We ran DFT-r2SCAN on V4WIr5 in P4/mmm and found that its E_form is -0.50 eV/atom. When a neutral Ta vacancy in Ta2MnCo in P4/mmm (32-atom cell, from the pure elements) is calculated with DFT-PBEsol, the formation energy E_f is 2.74 eV. When the (110) surface of ScZrIrAg in F-43m (9.3 Å film) is calculated with vdW-DF-cx (remark: doubtful: it includes the strain energy of another functional's geometry), the surface energy σ is 1.60 J/m². When the (110) surface plane of tetragonal Au₄Mn₃ in I4/mmm (4.7 Å film) is calculated with DFT-PBEsol (remark: not the ground state), the calculated energy gap is 0.00 eV. We ran DFT-r2SCAN on Mn substituting for Nb in NbPt in P4/mmm (1 in 16) and found that its electronic density of states near the Fermi level (within about 0.4 eV) is 0.606 states/eV per atom, its near-EF spin polarization is 1.79 %, its total spin magnetic moment of the cell is 3.282 Bohr magnetons and its highest spin magnetic moment among all atomic sites is 3.876 Bohr magnetons. We ran PBEsol+DMFT on a neutral Cr vacancy in CrAl7 in Fm-3m (32-atom cell) and found that its maximum long-time d-shell magnetic moment in the paramagnetic phase is 2.748 Bohr magnetons and its largest instantaneous d-electron local moment is 3.197 Bohr magnetons. When a neutral titanium-site vacancy (V_Ti) (next to 4 Mo and 10 Ti) in triclinic MoTi₄ in P1̄ (30-atom cell, Ti-rich) is calculated with DFT-HSE06 (remark: doubtful: it includes the strain energy of another functional's geometry), the formation energy E_f is 0.80 eV. We ran rev-vdW-DF2 on platinum-site scandium (Sc_Pt) (11-fold site) in trigonal diplatinum silicide in P31m (1 in 18) and found that its electronic density of states near the Fermi level (within about 0.4 eV) is 0.216 states/eV per atom. We ran DFT (LDA) on monoclinic ordered AlAs₀.₈₇₅Sb₀.₁₂₅ in Cm and found that its calculated largest Eg near the Fermi energy is 1.197 eV and its calculated E_LUMO − E_HOMO is 1.197 eV. We ran DFT (LDA) on a neutral Sn-on-Se antisite (next to 3 Ca, 1 Mn and 2 Sn) in Ca2MnSnSe4 in P2/m (32-atom cell) and found that its total spin magnetic moment of the cell is 18 Bohr magnetons and its highest spin magnetic moment among all atomic sites is 4.263 Bohr magnetons. We ran DFT-PBEsol on cadmium-site mercury (Hg_Cd) in rhombohedral CdMgSeTe in R3m (1 in 16) and found that its calculated largest Eg near the Fermi energy is 0.908 eV and its calculated E_LUMO − E_HOMO is 0.908 eV. When the (100) surface plane of tetragonal Ru₂Mg₂P in P4/mbm (6.0 Å film) is calculated with DFT (LDA) (remark: doubtful: it includes the strain energy of another functional's geometry), the surface energy σ is 2.10 J/m². We ran DFT-PBEsol on tetragonal NiSc₂La in P4/mmm and found that its Debye characteristic temperature from elastic data is 278.9 K. When the (100) surface plane of tetragonal ZnNiHf₂N in P4/nmm (8.5 Å film) is calculated with DFT-r2SCAN, the surface energy σ is 1.77 J/m². We ran WC on tetragonal ZnCuLa₄ in P4/mmm and found that its electronic density of states near the Fermi level (within about 0.2 eV) is 1.249 states/eV per atom. We ran DFT (LDA) on the (010) surface plane of orthorhombic CoV₅ in Cmmm (18.3 Å film) (remark: doubtful: it includes the strain energy of another functional's geometry) and found that its surface energy σ is 3.45 J/m².